{"compound": "Mn3CoNi4Al8", "space_group": "I4/mmm, #139", "method": "PBEsol+DMFT", "largest local d moment surviving at long times in the paramagnet [μB]": 1.785, "maximum equal-time d-shell moment [μB]": 2.497, "quasiparticle mass renormalisation": 3.513}
{"compound": "Zr3CoAl3Sn2", "space_group": "P31m", "method": "PBEsol+DMFT", "largest local d moment surviving at long times in the paramagnet [μB]": 0.416, "maximum equal-time d-shell moment [μB]": 1.421}
{"compound": "D019 Fe3Ga", "space_group": "P63/mmc, #194", "system": "Cr incorporated on the Fe sublattice, substituted fraction x = 1/18", "method": "PBEsol+DMFT", "largest local d moment surviving at long times in the paramagnet [μB]": 1.498, "maximum equal-time d-shell moment [μB]": 2.209}
{"compound": "Pt5PdNi6", "space_group": "Immm, #71", "method": "PBEsol+DMFT", "largest local d moment surviving at long times in the paramagnet [μB]": 0.368, "maximum equal-time d-shell moment [μB]": 1.067, "quasiparticle mass renormalisation": 1.736}
{"compound": "Co2Ni", "space_group": "I4/mmm, #139", "method": "PBEsol+DMFT", "largest local d moment surviving at long times in the paramagnet [μB]": 0.825, "maximum equal-time d-shell moment [μB]": 1.626, "quasiparticle mass renormalisation": 2.237}
{"compound": "Ti4In", "system": "(010)-cut slab, approximately 8 Å in thickness, {001}-oriented in the parent tetragonal frame, thallium in place of the outermost indium", "method": "PBEsol+DMFT", "largest local d moment surviving at long times in the paramagnet [μB]": 0.603, "maximum equal-time d-shell moment [μB]": 1.799, "quasiparticle mass renormalisation": 1.357}
{"compound": "TiV2Sn", "space_group": "P42/mmc, #131", "system": "Nb incorporated on the Ti sublattice, with 25% niobium", "method": "PBEsol+DMFT", "largest local d moment surviving at long times in the paramagnet [μB]": 0.589, "maximum equal-time d-shell moment [μB]": 2.022}
{"compound": "Ti3VO8", "space_group": "Immm, #71", "system": "neutral O interstitial, supercell size: 36 atoms", "method": "PBEsol+DMFT", "largest local d moment surviving at long times in the paramagnet [μB]": 0.931, "maximum equal-time d-shell moment [μB]": 1.609}
{"compound": "CaMnFeSi2", "space_group": "I-4m2, #119", "system": "Cr incorporated on the Fe sublattice, substituted fraction x = 1/5", "method": "PBEsol+DMFT", "largest local d moment surviving at long times in the paramagnet [μB]": 2.488, "maximum equal-time d-shell moment [μB]": 3.033}
{"compound": "CoCr2Se4", "space_group": "C2/m, #12", "system": "(001) facet, film 5.4 angstroms in thickness", "method": "PBEsol+DMFT", "remark": "doubtful: the cells may differ in a second way, such as a distortion that only some of them made, so their differences needn't come from the stated change", "largest local d moment surviving at long times in the paramagnet [μB]": 0.985, "maximum equal-time d-shell moment [μB]": 2.049}
{"compound": "LaMnAl3", "space_group": "Pm-3m, #221", "method": "PBEsol+DMFT", "largest local d moment surviving at long times in the paramagnet [μB]": 0.251, "maximum equal-time d-shell moment [μB]": 1.853, "quasiparticle mass renormalisation": 1.229}
{"compound": "BaMn2C2", "space_group": "I4/mmm", "system": "(101) surface, 10.2 Å film", "method": "PBEsol+DMFT", "largest local d moment surviving at long times in the paramagnet [μB]": 1.321, "maximum equal-time d-shell moment [μB]": 2.252, "quasiparticle mass renormalisation": 2.030}